Calculated properties

Task: estimate the r²SCAN result for Lu2BiO2(105) surface (I4/mmm, no. 139).
Answer: work function 3.91 eV

Task: estimate the r²SCAN result for SrPdCd4(100) surface (Cmcm, no. 63).
Answer: work function 3.51 eV

Q: What does r²SCAN give for Hf2CoAl3(10-10) surface (P63/mmc, no. 194)?
A: The work function is 3.87 eV.

Task: estimate the r²SCAN result for Co5Ni4(411) surface (I4/mmm, no. 139).
Answer: work function 4.65 eV

Task: estimate the r²SCAN result for the (0001) surface of telluronevskite (Bi3TeSe2) (P-3m1).
Answer: work function 5.02 eV

Q: What does r²SCAN give for Dy2Rh3Si(11-23) surface (R-3m, no. 166)?
A: The work function is 3.75 eV.

Q: What does RPBE give for Ni2CuB(10-1) surface (C2/m, no. 12) (without spin polarization)?
A: The work function is 4.71 eV.

Task: estimate the r²SCAN result for TbNi2B2C(112) surface (I4/mmm, no. 139) (without spin polarization).
Answer: work function 4.01 eV

Q: What does r2SCAN+D4 give for HfTaSe(001) surface (P4/nmm, no. 129)?
A: The work function is 4.00 eV.

Q: What does r2SCAN+rVV10 give for the (021) surface of ZrTi2O (Cmmm)?
A: The work function is 3.82 eV.

Q: What does r²SCAN give for Zr3CdO(130) surface (Cmcm, no. 63)?
A: The work function is 3.70 eV.

Task: estimate the r²SCAN result for CoIr(101) surface (Pmma, no. 51).
Answer: work function 4.74 eV

Task: estimate the r²SCAN result for Sc5Se6(010) surface (C2/m, no. 12).
Answer: work function 3.30 eV

Q: What does r2SCAN+rVV10 give for scandium monogermanide(101) surface (Cmcm, no. 63)?
A: The work function is 4.15 eV.

Q: What does RPBE give for Pd4B(110) surface (C2/c, no. 15)?
A: The work function is 4.49 eV.

Task: estimate the r²SCAN result for Sr2Rh3As3(116) surface (Immm, no. 71).
Answer: work function 3.78 eV

Q: What does r²SCAN give for MgHf2Pt2(310) surface (P4/mbm, no. 127)?
A: The work function is 4.19 eV.

Task: estimate the PBEsol result for Sc4TlAl(11-24) surface (P-6m2, no. 187).
Answer: work function 3.74 eV

Q: What does r²SCAN give for the (10-10) surface of hcp Y (P63/mmc)?
A: The work function is 3.36 eV.
Experiment gives Y (hcp, P63/mmc) a work function of 3.1 eV (polycrystal).

Q: What does r²SCAN give for Hf2Zn(100) surface (I4/mmm, no. 139)?
A: The work function is 3.66 eV.

Q: What does r2SCAN+rVV10 give for Zr5CuPb3(11-20) surface (P63/mcm, no. 193)?
A: The work function is 4.20 eV.

Q: What does r2SCAN+rVV10 give for the (0001) surface of La2SbBr2 (R-3m)?
A: The work function is 3.79 eV.

Task: estimate the r2SCAN+rVV10 result for the (111) surface of ZrTiPd (P4/nmm).
Answer: work function 3.76 eV

Q: What does PBEsol give for HfNb4Sb4(210) surface (I4/m, no. 87)?
A: The work function is 4.58 eV.

Task: estimate the r²SCAN result for TaNb2B4(017) surface (Immm, no. 71).
Answer: work function 4.09 eV

Q: What does r²SCAN give for HfTi2N4(130) surface (Cmcm, no. 63)?
A: The work function is 4.26 eV.

Task: estimate the r²SCAN result for Zr4Cu3(100) surface (I4/mmm, no. 139).
Answer: work function 3.93 eV

Q: What does r²SCAN give for Rh2ZnGa(102) surface (P4/mmm, no. 123)?
A: The work function is 4.74 eV.

Task: estimate the r2SCAN+rVV10 result for Hf5O2(22-1) surface (C2/c, no. 15).
Answer: work function 3.91 eV

Q: What does r²SCAN give for CsCl-type ScPd(211) surface?
A: The work function is 3.35 eV.

Q: What does RPBE give for the (103) surface of Pt6Si5 (P21/m)?
A: The work function is 4.69 eV.

Q: What does r²SCAN give for Ti9C2N4(0001) surface (P-3c1, no. 165)?
A: The work function is 4.51 eV.